First-principles data

Task: estimate the SCAN result for tetragonal Zr2SiGeO8 (I-4m2).
Answer: energy of mixing ΔE_mix (reference states: ZrSiO4 and ZrGeO4, both in space group I41/amd) 8.248 meV per atom